formula	symmetry	case	method	result	measured
SrAu6F8	R-3	-	DFT-r2SCAN	ρ 9.903 g/cm^3; average nearest-neighbor distance ⟨dNN⟩ 2.203 Å; a-axis lattice constant 9.652 Å; length of lattice vector c 8.863 Å; average nearest-neighbor distance at the 7-coordinate Au site 2.609 Å	-
ordered In0.5Ga0.5Bi	#115	-	DFT-r2SCAN	ρ 7.095 g/cm^3; average nearest-neighbor distance ⟨dNN⟩ 2.810 Å; a-axis lattice constant 4.629 Å; length of lattice vector c 6.581 Å; average nearest-neighbor distance at the 4-coordinate Bi site 2.841 Å	-
KTlGeCl6	#216	-	DFT-HSE06	ρ 3.548 g/cm^3; average nearest-neighbor distance ⟨dNN⟩ 2.573 Å; a-axis lattice constant 9.967 Å; average nearest-neighbor distance at the 12-coordinate Tl site 3.529 Å	-
CeCoSiGe2	#107	-	DFT-r2SCAN	ρ 7.202 g/cm^3; average nearest-neighbor distance ⟨dNN⟩ 2.421 Å; ⟨dNN⟩ for Ge 2.328 Å; ⟨dNN⟩ for Si 2.191 Å	-
La6Al2O	Fm-3m	-0.75% uniaxial strain along [110]	DFT-r2SCAN	ρ 5.815 g/cm^3; average nearest-neighbor distance ⟨dNN⟩ 2.738 Å; minimum distance from Al to its nearest neighbors 3.551 Å; longest Al bond length in the first coordination shell 3.584 Å; mean ε_trans 0.179 %	-
MnFeAl3 intermetallic	#63	-	DFT-PBEsol	ρ 5.129 g/cm^3; average nearest-neighbor distance ⟨dNN⟩ 2.457 Å; a-axis lattice constant 4.175 Å; unit-cell edge length b 14.24 Å; length of lattice vector c 4.178 Å; average distance from Fe to its 8 nearest neighbors 2.485 Å	-
Cs2MgCdAs2	P-4m2	-	DFT-r2SCAN	ρ 4.854 g/cm^3; average nearest-neighbor distance ⟨dNN⟩ 3.063 Å; a-axis lattice constant 4.643 Å; length of lattice vector c 8.767 Å; average nearest-neighbor distance at the 13-coordinate Cs site 3.914 Å	-
Cu3AgIn intermetallic	#8	-	DFT-r2SCAN	ρ 9.430 g/cm^3; average nearest-neighbor distance ⟨dNN⟩ 2.592 Å; a-axis lattice constant 8.078 Å; unit-cell edge length b 4.084 Å; length of lattice vector c 5.651 Å; conventional-cell β 128.7 °	-
cesium calcium magnesium sulfide (Cs2CaMg2S4)	#12	-	DFT-r2SCAN	ρ 3.140 g/cm^3; average nearest-neighbor distance ⟨dNN⟩ 2.721 Å; a-axis lattice constant 15.87 Å; unit-cell edge length b 4.177 Å; length of lattice vector c 8.093 Å; conventional-cell β 107.8 °	-
cesium sodium arsenide (CsNa2As)	#225	-	DFT-HSE06	ρ 3.657 g/cm^3; average nearest-neighbor distance ⟨dNN⟩ 3.345 Å; a-axis lattice constant 7.725 Å; average nearest-neighbor distance at the 8-coordinate Na site 3.345 Å	-
BeZn3Te2S2	#5	-	DFT-r2SCAN	ρ 4.903 g/cm^3; average nearest-neighbor distance ⟨dNN⟩ 2.305 Å; a-axis lattice constant 12.44 Å; unit-cell edge length b 5.647 Å; length of lattice vector c 5.618 Å; conventional-cell β 115.9 °	-
Fe3Pt3Sb2As	#174	-	DFT-r2SCAN	ρ 11.22 g/cm^3; average nearest-neighbor distance ⟨dNN⟩ 2.522 Å; a-axis lattice constant 6.636 Å; length of lattice vector c 4.157 Å; average nearest-neighbor distance at the 10-coordinate Pt site 2.818 Å	-
Cr2Co intermetallic	#227	-	DFT-PBEsol	ρ 8.130 g/cm^3; average nearest-neighbor distance ⟨dNN⟩ 2.405 Å; a-axis lattice constant 6.433 Å; average nearest-neighbor distance at the 16-coordinate Co site 2.697 Å	-
indium nitride (InN)	#187	-	DFT-r2SCAN	ρ 8.148 g/cm^3; average nearest-neighbor distance ⟨dNN⟩ 2.365 Å; a-axis lattice constant 3.222 Å; length of lattice vector c 2.921 Å; average nearest-neighbor distance at the 6-coordinate In site 2.365 Å	InN (wurtzite, P63mc): density = 6810 kg/m³ (300 K)
Cu4Al	Cmmm	-	DFT-r2SCAN	ρ 6.881 g/cm^3; average nearest-neighbor distance ⟨dNN⟩ 2.430 Å; a-axis lattice constant 4.056 Å; unit-cell edge length b 8.193 Å; length of lattice vector c 4.084 Å; average nearest-neighbor distance at the 11-coordinate Cu site 2.631 Å	-
titanium zinc telluride (Ti6ZnTe2)	#189	-	DFT-r2SCAN	ρ 6.255 g/cm^3; average nearest-neighbor distance ⟨dNN⟩ 2.670 Å; a-axis lattice constant 7.075 Å; length of lattice vector c 3.722 Å; average nearest-neighbor distance at the 6-coordinate Zn site 2.509 Å	-